Simulation summary

Calculations on HfMo2O8 in No. 164 (-1.2% isotropic strain within the (0001) plane) with vdW-DF (remark: doubtful: it relaxed to a cell whose proportions differ from the given one's by over 8%) yield a strain-induced change in total energy of 1.740 meV atom⁻¹ and a mean in-plane stress σ∥ (positive = tensile) of -1.391 GPa.
With PBEsol, we obtain for zinc-blende ZnS (ε = -3% along [001], all other strain components zero) a strain-induced change in total energy of 7.174 meV atom⁻¹ and a tension-positive uniaxial stress of -3.351 GPa.
With SevenNet-l3i5 (machine-learned potential), we obtain for In3GaPSb3 in Pm (+3% shear strain between [001] and [010]) a strain-induced change in total energy of 1.573 meV atom⁻¹ and a shear component of the stress tensor of 0.521 GPa.
Calculations on D022 VAl3 (-1.6% axial strain in the [100] direction) with MACE-MPA-0 (machine-learned potential) yield a strain-induced change in total energy of 0.990 meV atom⁻¹ and a tension-positive uniaxial stress of -1.413 GPa.
Calculations on lonsdaleite Ge (shear strain of +3% between the [0001] and [11-20] directions) with BEEF-vdW yield a strain-induced change in total energy of 2.439 meV atom⁻¹ and a shear component of the stress tensor of 1.069 GPa.
Calculations on delta-Al3Ni2 (shear strain of +1.5% between the [0001] and [11-20] directions) with MEAM (force field) yield a strain-induced change in total energy of 0.405 meV atom⁻¹ and a shear component of the stress tensor of 0.612 GPa.
Calculations on HfSnSe2Te2 in No. 12 (+2% isotropic strain within the (100) plane) with r²SCAN+D3(BJ) yield a strain-induced change in total energy of 5.427 meV atom⁻¹ and a mean in-plane stress σ∥ (positive = tensile) of 1.345 GPa.
With r2SCAN, we obtain for BaNiO3 in P63mc (+3% uniaxial strain along [11-20]) (remark: doubtful) a strain-induced change in total energy of 4.915 meV atom⁻¹ and a tension-positive uniaxial stress of 3.847 GPa.
With r2SCAN, we obtain for ordered MgSn0.5Si0.5N2 in No. 121 (-3% axial strain in the [100] direction) a strain-induced change in total energy of 3.725 meV atom⁻¹ and a tension-positive uniaxial stress of -3.109 GPa.
With SCAN, we obtain for MnAl5 in P-62m (+0.5% biaxial strain in the (0001) plane) a strain-induced change in total energy of 0.693 meV atom⁻¹ and a mean in-plane stress σ∥ (positive = tensile) of 1.477 GPa.
Calculations on Ca2SnF8 in No. 12 (shear strain of +2.25% between the [010] and [001] directions) with SCAN+rVV10 yield a strain-induced change in total energy of 0.323 meV atom⁻¹ and a shear component of the stress tensor of 0.350 GPa.
With PBEsol, we obtain for Ba5Ta4O15 in P-3m1 (+1.6% uniaxial strain along [1-100]) a strain-induced change in total energy of 2.197 meV atom⁻¹ and a tension-positive uniaxial stress of 3.082 GPa.
Calculations on Cs3RbLi2P2 in Pm (-3% uniaxial strain along [100]) with rev-vdW-DF2 yield a strain-induced change in total energy of 0.866 meV atom⁻¹ and a tension-positive uniaxial stress of -0.267 GPa.
Calculations on Sc2CF2 in No. 166 (+1.5% isotropic strain within the (0001) plane) with PET-MAD-S 1.6+D3(BJ) (machine-learned potential) yield a strain-induced change in total energy of 5.083 meV atom⁻¹ and a mean in-plane stress σ∥ (positive = tensile) of 4.118 GPa.
With MS0, we obtain for MgInAlO4 in No. 160 (+1% axial strain in the [0001] direction) a strain-induced change in total energy of 0.631 meV atom⁻¹ and a tension-positive uniaxial stress of 2.100 GPa.
With PET-OMAD-S (machine-learned potential), we obtain for Mg3ZnO4 in C2/m (-1.5% biaxial strain in the (100) plane) a strain-induced change in total energy of 5.398 meV atom⁻¹ and a mean in-plane stress σ∥ (positive = tensile) of -6.174 GPa.